Simulation summary

a-In-Ga-O (cation ratio In:Ga = 1:2), Ga atom (neighbours O at 1.83, 1.86, 1.89 and 1.98 Å; H at 2.11 Å; nearest metal Ga at 3.08 Å; 2.11 Å from the defect) at interstitial H (charge 0; as H on metal; nearest metals Ga at 2.1 Å, Ga at 2.5 Å, In at 2.5 Å, Ga at 2.6 Å and Ga at 3.1 Å); r2SCAN (remark: a learned potential made the glass; this method's Ga and In couplings were 30 to 70% too small in two measured radicals; the isotropic part lacks core polarization; this form is never the stable one in HSE06); ⁶⁹Ga isotropic HFC constant -130 MHz; ⁶⁹Ga principal hyperfine coupling (smallest in magnitude) -122 MHz; principal ⁶⁹Ga HFCC (middle in magnitude) -134 MHz; principal ⁶⁹Ga HFCC (largest in magnitude) -135 MHz
diamond cubic silicon in Fd-3m, #227, complex formed by the carbon interstitial and a boron substitutional, charge -1, atom: Si with 1 B at 2.03 Å and 3 Si at 2.34 to 2.39 Å, 2.0 Å from the defect; r2SCAN ΔSCF (remark: such values missed their lab check; one k-point can split like atoms by about 0.3 eV; the frozen core may make Si's shifts 10 to 20% too large); change in silicon 2p binding energy from its perfect-crystal value -0.55 eV; initial-state contribution to the Si 2p core-level shift relative to the perfect crystal -0.55 eV; screening contribution to the Si 2p binding-energy shift with respect to the pristine crystal 0.00 eV